{"compound": "HgKRbTe", "space_group": "F4̄3m, No. 216", "method": "GGA-PBEsol", "bulk modulus K [GPa]": 17}
{"compound": "RuFrF₆", "space_group": "R3̄, No. 148", "method": "HSE12", "volume per atom [Å^3/atom]": 20}
{"compound": "NbTiCAs", "space_group": "P6̄m2, No. 187", "method": "PET-OMat-S (machine-learned potential)", "lowest q = 0 optical phonon frequency ν_opt (minus sign if imaginary) [cm-1]": 117.8}
{"compound": "ZnPtMo", "space_group": "P4mm, No. 99", "method": "GGA-PBEsol", "bulk modulus K [GPa]": 201}
{"compound": "Mg2GeO4", "space_group": "I-42d", "method": "r²SCAN", "enthalpy of formation [eV/atom]": -2.5}
{"compound": "MgSrSe₂", "space_group": "R3̄m, No. 166", "method": "LDA", "volume per atom [Å^3/atom]": 24}
{"compound": "BiAlScLiO₆", "space_group": "R3, No. 146", "system": "under uniaxial strain of -1.5% in the [11̄00] direction", "method": "r2SCAN+SOC", "volume per atom [Å^3/atom]": 11}
{"compound": "RuW₄NbC₆", "space_group": "P6̄m2, No. 187", "method": "r²SCAN", "ρ_ab (phonon-limited, 300 K) [uOhm cm]": 30.68, "phonon resistivity ρ_ph parallel to c at room temperature [uOhm cm]": 890.5, "mean free path of electrons at room temperature [nm]": 4.114}
{"compound": "PtNi4Al5", "space_group": "P4/mmm", "method": "GGA-PBEsol", "stiffness matrix element C33 [GPa]": 219.9, "stiffness matrix element C44 [GPa]": 112.2, "Poisson's ratio (Voigt–Reuss–Hill average)": 0.352}
{"compound": "VW2B2", "space_group": "P4/mbm", "method": "LDA", "volume per atom [Å^3/atom]": 11}
{"compound": "IrGd", "space_group": "P6₃/mmc, No. 194", "method": "HISS", "calculated energy gap [eV]": 0.0}
{"compound": "SnLi₂Na₂O₄", "space_group": "C2/m, No. 12", "method": "revTPSS", "average electron effective mass [m₀]": 0.38}